Formula, Symmetry, Case, Theory, Remark, Substitution energy E_sub [eV]
LaMn2BSi2, No. 123, "carbon substituting for boron (C_B), 1 of 4 replaced", SevenNet-l3i5 (machine-learned potential), -, 0.27
MgBeSn2P4, No. 82, "zinc substituting for magnesium (Zn_Mg), 1 of 4 replaced", PET-MAD-S 1.6 (machine-learned potential), -, 0.39
YTi2Co2, No. 139, "iron substituting for cobalt (Fe_Co), 1 of 10 replaced", PET-OMat-S (machine-learned potential), -, 0.45
Pt3Ag4, No. 146, "magnesium substituting for silver (Mg_Ag) (site 1 of 2), 1 of 16 replaced", r2SCAN, -, -1.55
La2PtAl, No. 160, "gallium substituting for aluminum (Ga_Al), 1 of 8 replaced", PET-OMAD-S (machine-learned potential), doubtful: it relaxed to a cell whose proportions differ from the given one's by over 8%, -0.28
chalcopyrite zinc germanium arsenide, -, "bismuth substituting for germanium (Bi_Ge), 1 of 8 replaced", LDA, doubtful: it includes the strain energy of another functional's geometry, 1.23
tetragonal zircon bismuth vanadate, -, "yttrium substituting for vanadium (Y_V), 1 of 6 replaced", mBEEF, doubtful: it includes the strain energy of another functional's geometry, 2.66
Ti5Al2C3 MAX phase, -, "zinc substituting for aluminum (Zn_Al), 1 of 8 replaced", vdW-DF2, doubtful: it includes the strain energy of another functional's geometry, 0.70
TaWN, No. 129, "antimony substituting for tantalum (Sb_Ta), 1 of 8 replaced", LDA, doubtful: it includes the strain energy of another functional's geometry, 5.23
Ti3AlC2 (titanium aluminum carbide 312), No. 194, "phosphorus substituting for carbon (P_C), 1 of 16 replaced", PET-MAD-S 1.6 (machine-learned potential), -, 1.03
MnCoPdNi, No. 131, "aluminum substituting for cobalt (Al_Co), 1 of 8 replaced", PBEsol, -, -1.91
Rh2NiGa3, No. 123, "zinc substituting for gallium (Zn_Ga) (14-fold site), 1 of 12 replaced", LDA, doubtful: it includes the strain energy of another functional's geometry, 0.11
VW2Si6, No. 139, "tantalum substituting for vanadium (Ta_V), 1 of 4 replaced", HSE06, -, 0.24
CsCl-type PdIn, -, "yttrium substituting for indium (Y_In), 1 of 16 replaced", PET-OMat-S (machine-learned potential), -, -1.31
La4HfAs5, No. 79, "phosphorus substituting for arsenic (P_As) (next to 2 Hf and 4 La), 1 of 15 replaced", PET-MAD-S 1.6 (machine-learned potential), -, -0.12
Mn6CN2, No. 162, "phosphorus substituting for nitrogen (P_N), 1 of 6 replaced", SOGGA, doubtful: it includes the strain energy of another functional's geometry, 2.38
Ba2NH (barium nitride hydride), No. 160, "oxygen substituting for nitrogen (O_N), 1 of 7 replaced", MACE-MPA-0 (machine-learned potential), -, -4.04
YSc2Pt9, No. 123, "tantalum substituting for scandium (Ta_Sc), 1 of 4 replaced", r²SCAN+rVV10, -, 0.89
wolframite-type magnesium tungstate, No. 13, "indium substituting for tungsten (In_W), 1 of 4 replaced", r²SCAN-L, doubtful: it includes the strain energy of another functional's geometry, 8.58
MgGa2SiN4, No. 121, "cadmium substituting for gallium (Cd_Ga), 1 of 10 replaced", HSE06, -, 4.42
ordered Hf0.5Zr0.5B2, No. 191, "sodium substituting for zirconium (Na_Zr), 1 of 4 replaced", PET-MAD-S 1.6 (machine-learned potential), -, 3.94
ordered Sn0.125Ge0.625Si0.25, No. 25, "antimony substituting for tin (Sb_Sn), 1 of 4 replaced", HSE06, -, 0.87
fluorite-type purple plague, -, "manganese substituting for aluminum (Mn_Al), 1 of 16 replaced", MS-B86bl, -, 0.85
ordered Sn0.125Ge0.5625Si0.3125, No. 8, "bismuth substituting for germanium (Bi_Ge) (site 2 of 9), 1 of 27 replaced", SevenNet-l3i5 (machine-learned potential), -, 1.01
M'-LuTaO4, P2/c, "Mo substituting for Lu, 1 in 4", PBEsol, -, 6.42
CoSn2 (cobalt distannide), No. 140, "scandium substituting for cobalt (Sc_Co), 1 of 8 replaced", HSE06, -, -0.65
HfZr3NbS10, No. 156, "selenium substituting for sulfur (Se_S) (site 7 of 10), 1 of 30 replaced", rev-vdW-DF2, -, 0.59
Ir7Rh, No. 225, "platinum substituting for iridium (Pt_Ir) (next to 10 Ir and 2 Rh), 1 of 28 replaced", TM, doubtful: it includes the strain energy of another functional's geometry, 0.11
LiH2OCl, Pmma, "P substituting for O, 1 in 8", BEEF-vdW, doubtful: it includes the strain energy of another functional's geometry, 5.25
CdO (cadmium oxide), No. 225, "sulfur substituting for oxygen (S_O), 1 of 16 replaced", BLYP, doubtful: it includes the strain energy of another functional's geometry, 2.03
T′-lanthanum cuprate, No. 139, "magnesium substituting for copper (Mg_Cu), 1 of 5 replaced", PBEsol, -, -3.36
Al2O3, Pm, "N substituting for O (site 8 of 9), 1 in 18", PBEsol, -, 5.36